Compound & Symmetry & System & Theory & E$_{f}$ [eV] \\
\hline
PdTa2S3Se3 & Cm & neutral Ta vacancy (next to 4 S and 3 Se), 27-atom cell, from the pure elements & PBE+D3(BJ) & 5.89 \\